With PBEsol, we obtain for CdPtMg2 [#194] a crystallographic density D_x of 7.688 g/cm^3, a ⟨d_NN⟩ of 2.692 Å, an a-axis lattice constant of 4.657 Å, a c-axis lattice parameter of 8.190 Å and a ⟨d_NN⟩ (Cd site, 3-fold coordination) of 2.689 Å.
With SevenNet-l3i5 (machine-learned potential), we obtain for SnPb3STe3 [#123] (+0.5% (001) biaxial strain) a volume of 33.1 A^3/atom.
With PBE, we obtain for FeSn2 (iron distannide) [#69] (uniaxially strained by -2% along [001]) a calculated band gap E_g of 0.00 eV.
Calculations on GeSb2Te4 (GST-124) [#119] with PET-OMat-S (machine-learned potential) yield a volume of 32.4 A^3/atom.